Calculated properties

- La2 Ni4 P3 (space group I-4m2): GGA-PBEsol energy of formation -1.01 eV per atom
- ordered W0.75Mo0.25Ge0.5Si1.5 (space group C2/m), point defect Ga(Si) (next to 3 Mo, 5 Si and 2 W), 1-in-18 replacement: OFR2 (remark: doubtful: it includes the strain energy of another functional's geometry) substitution energy 0.40 eV
- Fe3 Ni4 Pt1 (space group I4/mmm), neutral point defect Ni(Pt), 32-atom supercell, referenced to the pure elements: MACE-MPA-0 (machine-learned potential) defect formation energy 0.43 eV
- Ag3 Li1 Sc4 Se8 (space group I-4): r²SCAN volume 21.7 Å³ per atom